Computed values

With PBE0-D3(BJ), we obtain for the gas-phase reaction ZnMe(vinyl) → ZnHMe + C2H2 (remark: not checked against measurements) a one-step activation enthalpy at 298 K of 238.1 kJ/mol and an entropy change from reactants to transition state at 298 K and 1 bar, one step of -3 J/(mol K).